DFT results

According to DD-r2SCAN, a native O interstitial in alpha-quartz SiO2 [P3_221, no. 154] (net magnetization 1 μB (q = -1), 0 μB (q = -2), metastable geometry for q = -2) has a mass-weighted structural difference ΔQ = (Σ mi ΔR_i²)^½ between charge states -1 and -2 of 9.74 amu^½ Å and a maximum atomic displacement between charge states -1 and -2 of 1.19 Å.